Simulation summary

La3NiAlS7 (P63, #173), Li(Ni), 1-in-4 replacement by DFT-PBEsol (remark: not the ground state) -> net spin moment of the cell 5 μB, largest spin moment on one atom 1.060 μB
Ga6PNAs3Sb (Pm, #6) by AM05 -> volume 21.3 Å³/atom
InAlBP3(11-20) (P3m1, #156), 7.4 Å thick by DFT (LDA) (remark: doubtful: it includes the strain energy of another functional's geometry) -> surface energy 0.59 J/m2
PdAu3In2 (C2/m), (100) surface, 17.8 Å film by DFT-r2SCAN -> density of states within about 0.2 eV of the Fermi level 0.310 states/eV per atom
RuBiAs(010) (P21/c, #14), 9.7 Å thick by DFT-HSE06 -> calculated band gap 0.00 eV
Li4RuH6 (R-3c, #167), Ru(Li)^{0} (8-fold site), 44-atom host supercell by DFT-HSE06 (remark: doubtful) -> calculated widest gap near the Fermi level 1.276 eV
RbAu2AsS4(010) (I222, #23), 11.8 Å thick by vdW-DF-C09 -> ionization potential 5.78 eV
NpSi3 (P4/mmm, #123), V(Si)^{0} (site 2 of 2), 32-atom simulation cell, Np-rich chemical potentials by DFT-r2SCAN (remark: doubtful) -> formation energy 0.13 eV
Gd2Ir2O7 (Fd-3m, #227) by DFT-PBEsol -> density of states within about 0.4 eV of the Fermi level 0.413 states/eV per atom, spin polarisation near the Fermi level -1.55 %, largest spin moment on one atom 6.828 μB
BeHg4Te5 (Cm), (010) surface, 4.5 Å film by HSEsol -> ionization potential 5.59 eV
Ta4Mo3 (R3m, #160) by rev-vdW-DF2 (remark: doubtful: it includes the strain energy of another functional's geometry) -> formation energy -0.11 eV/atom
CsKAgSb(110) (Ama2, #40), 5.1 Å thick by DFT-HSE06 (remark: doubtful: it includes the strain energy of another functional's geometry) -> surface energy 0.30 J/m2